According to PBE+D3(BJ), hexagonal W₃ZrS₄Se₄ [P6̄m2] (biaxially strained by +1.2% in the (0001) plane) has an a of 3.317 Å, a c-axis lattice parameter of 24.91 Å, a ρ_calc of 7.602 g/cm3, an average nearest-neighbor distance of 2.518 Å, a smallest first-neighbour distance of tungsten of 2.445 Å and a largest W–ligand distance in the first coordination shell of 2.542 Å.
According to PBE+D3(BJ), triclinic HfTiBr₅Cl₃ [P1] has an a of 6.202 Å, a lattice constant b of 6.363 Å, a c-axis lattice parameter of 7.664 Å, a ρ_calc of 4.171 g/cm3, an average nearest-neighbor distance of 2.411 Å and a smallest first-neighbour distance of chlorine of 2.190 Å.
At the DFT-PBEsol level, tetragonal Sc₅GaN₆ [P4/mmm] (biaxially strained by +2% in the (001) plane) shows an a of 3.209 Å, a c-axis lattice parameter of 13.12 Å, a ρ_calc of 4.651 g/cm3, an average nearest-neighbor distance of 2.165 Å, a smallest first-neighbour distance of nitrogen of 2.111 Å and a largest N–ligand distance in the first coordination shell of 2.269 Å.
According to DFT-PBEsol, monoclinic CoPdNi₂Ge₄ [Pm] (biaxially strained by -3.6% in the (001) plane) has an a of 5.222 Å, a lattice constant b of 3.288 Å, a c-axis lattice parameter of 6.186 Å, a ρ_calc of 8.963 g/cm3, an average nearest-neighbor distance of 2.330 Å and a smallest first-neighbour distance of germanium of 2.263 Å.
At the DFT-PBE level, Hf2TaNbC4 [C2/m] shows an a of 10.71 Å, a lattice constant b of 3.217 Å, a c-axis lattice parameter of 5.577 Å, a ρ_calc of 11.91 g/cm3, an average nearest-neighbor distance of 2.262 Å and a lattice angle β of the conventional cell of 100.0 degrees.
At the DFT-PBEsol level, Zn2HfSnO6 [P21/c] (-3% biaxial strain in the (010) plane) shows an a of 5.147 Å, a lattice constant b of 5.482 Å, a c-axis lattice parameter of 9.151 Å, a ρ_calc of 8.130 g/cm3, an average nearest-neighbor distance of 2.012 Å and a smallest first-neighbour distance of tin of 2.041 Å.
At the DFT-PBEsol level, Al2CoCu [P4/mmm] (+2.4% uniaxial strain along [110]) shows an a of 2.883 Å, a c-axis lattice parameter of 5.851 Å, a ρ_calc of 6.024 g/cm3, an average nearest-neighbor distance of 2.471 Å, a smallest first-neighbour distance of cobalt of 2.446 Å and a largest Co–ligand distance in the first coordination shell of 2.477 Å.
At the DFT-PBE level, tetragonal Hf₂ZrNb₂N₅ [I4mm] shows an a of 3.178 Å, a c-axis lattice parameter of 22.61 Å, a ρ_calc of 10.24 g/cm3 and an average nearest-neighbor distance of 2.232 Å.
At the DFT-PBEsol level, rhombohedral Pb₂SSe [R3̄m] (biaxially strained by +1% in the (0001) plane) shows an a of 4.287 Å, a c-axis lattice parameter of 20.56 Å, a ρ_calc of 8.000 g/cm3, an average nearest-neighbor distance of 2.991 Å, a smallest first-neighbour distance of sulfur of 2.972 Å and a largest S–ligand distance in the first coordination shell of 2.972 Å.
At the DFT-PBEsol level, a 2D sheet of Sb₂O₂ClBr (uniaxial ΔL/L0 = +4.8% along the in-plane direction orthogonal to a shortest lattice vector) shows an a of 3.694 Å, a lattice constant b of 7.867 Å, an average nearest-neighbor distance of 2.382 Å, a thickness d from the bottommost to the topmost atom of 5.567 Å, a smallest first-neighbour distance of oxygen of 2.125 Å and a largest O–ligand distance in the first coordination shell of 2.507 Å.
According to DFT-PBEsol, tetragonal Cu₃In₂GaSe₆ [P4̄m2] (biaxially strained by -1% in the (001) plane) has an a of 4.003 Å, a c-axis lattice parameter of 17.29 Å, a ρ_calc of 5.776 g/cm3, an average nearest-neighbor distance of 2.426 Å, a smallest first-neighbour distance of selenium of 2.379 Å and a largest Se–ligand distance in the first coordination shell of 2.604 Å.
According to DFT-PBE, orthorhombic Y₂ScAlN₄ [Pmm2] has an a of 3.678 Å, a lattice constant b of 4.754 Å, a c-axis lattice parameter of 6.651 Å, a ρ_calc of 4.366 g/cm3 and an average nearest-neighbor distance of 2.103 Å.
At the DFT-PBEsol level, a 2D sheet of ZrSnS₂Se₂ (uniaxial strain εxx = +1%, x ∥ shortest lattice vector) shows an a of 3.713 Å, a lattice constant b of 6.509 Å, an average nearest-neighbor distance of 2.590 Å, a thickness d from the bottommost to the topmost atom of 3.197 Å, a smallest first-neighbour distance of selenium of 2.683 Å and a largest Se–ligand distance in the first coordination shell of 2.733 Å.
According to DFT-PBEsol, rhombohedral Co₃Sn₂ [R3̄m] (biaxially strained by +1.5% in the (0001) plane) has an a of 5.289 Å, a c-axis lattice parameter of 18.57 Å, a ρ_calc of 9.173 g/cm3, an average nearest-neighbor distance of 2.550 Å, a smallest first-neighbour distance of cobalt of 2.517 Å and a largest Co–ligand distance in the first coordination shell of 2.735 Å.
At the PBE+D3(BJ) level, trigonal W₄Se₅Te₃ [P3m1] (-1.5% [11̄00] uniaxial strain) shows an a of 3.318 Å, a c-axis lattice parameter of 26.34 Å, a ρ_calc of 9.919 g/cm3, an average nearest-neighbor distance of 2.588 Å, a smallest first-neighbour distance of tellurium of 2.691 Å and a largest Te–ligand distance in the first coordination shell of 2.709 Å.
According to DFT-r2SCAN, orthorhombic Pb₃ZrTi₂O₉ [Cmmm] (at 2.5 GPa) has an a of 5.649 Å, a lattice constant b of 16.93 Å, a c-axis lattice parameter of 4.015 Å, a ρ_calc of 8.240 g/cm3, an average nearest-neighbor distance of 2.085 Å and a smallest first-neighbour distance of lead of 2.516 Å.